| crystal | symmetry | case | method | remark | result |
|---|---|---|---|---|---|
| Fe3Ga2 | R-3m | (10-11) surface, 16.7 Å film | DFT-PBEsol | - | N(E) within ~0.2 eV of E$_{F}$ 0.757 states/eV per atom; spin polarization ratio near the Fermi energy -38.72 %; largest on-site spin moment 2.308 μ_B |
| tetragonal ZrTiAg intermetallic | P4/nmm | - | hybrid DFT (HSE06) | - | N(E) within ~0.2 eV of E$_{F}$ 0.555 states/eV per atom |
| orthorhombic TiV$_{3}$ intermetallic | Cmcm | (001) face, 8.4 Å thick layer | HSEsol | - | N(E) within ~0.2 eV of E$_{F}$ 0.885 states/eV per atom |
| tetragonal MgPtIn intermetallic | I4mm | (100) face, 12.1 Å thick layer | BEEF-vdW | - | N(E) within ~0.2 eV of E$_{F}$ 0.291 states/eV per atom |
| monoclinic VMo$_{2}$ intermetallic | P2$_{1}$/m | (010) face, 10.9 Å thick layer | rMS-RPBEl | - | N(E) within ~0.2 eV of E$_{F}$ 0.859 states/eV per atom |
| hexagonal Hf$_{2}$CSb | P6$_{3}$/mmc | - | hybrid DFT (HSE06) | - | N(E) within ~0.2 eV of E$_{F}$ 0.380 states/eV per atom |
| TiNb2 | I4/mmm | (110) surface, 11.5 Å film | r²SCAN+SOC | - | N(E) within ~0.2 eV of E$_{F}$ 1.550 states/eV per atom |
| tetragonal RhCo$_{2}$ intermetallic | P4/nmm | - | optPBE-vdW | - | N(E) within ~0.2 eV of E$_{F}$ 1.331 states/eV per atom; spin polarization ratio near the Fermi energy -27.49 %; largest on-site spin moment 1.629 μ_B |
| tetragonal Ag$_{3}$Cu$_{4}$ intermetallic | I4/mmm | (100) face, 7.1 Å thick layer | DFT-PBEsol | - | N(E) within ~0.2 eV of E$_{F}$ 0.326 states/eV per atom |
| HfNb$_{2}$Ge (hafnium niobium germanide) | - | (001)-oriented film, roughly 8 angstroms thick, using the ordered phase's crystallographic axes | DFT (r2SCAN) | - | N(E) within ~0.2 eV of E$_{F}$ 0.888 states/eV per atom |
| rhombohedral polonium | - | - | hybrid DFT (HSE06) | - | N(E) within ~0.2 eV of E$_{F}$ 0.440 states/eV per atom; Fermi velocity averaged over the Fermi surface 20.33 10⁵ m/s |
| InGa3 | I4/mmm | (100) surface, 10.2 Å film | DFT (LDA) | doubtful | N(E) within ~0.2 eV of E$_{F}$ 0.428 states/eV per atom |
| Ge2Ni2Tb | I4/mmm | - | HSE03 | - | N(E) within ~0.2 eV of E$_{F}$ 1.214 states/eV per atom; spin polarization ratio near the Fermi energy -63.87 %; largest on-site spin moment 6.096 μ_B |
| trigonal SrSn$_{2}$Ge$_{2}$ (strontium tin germanide) | P$\bar{3}$m1 | (10$\bar{1}$1) face, 10.6 Å thick layer | PBEsol+D3(BJ) | doubtful | N(E) within ~0.2 eV of E$_{F}$ 0.404 states/eV per atom |
| Y5PtAu4 | P4/mmm | (110) surface, 7.5 Å film | DFT (r2SCAN) | - | N(E) within ~0.2 eV of E$_{F}$ 0.795 states/eV per atom |
| tetragonal BaIn$_{4}$Bi$_{2}$ intermetallic | P4$_{2}$/mnm | (100) face, 9.1 Å thick layer | v2-sregTM | doubtful | N(E) within ~0.2 eV of E$_{F}$ 0.344 states/eV per atom |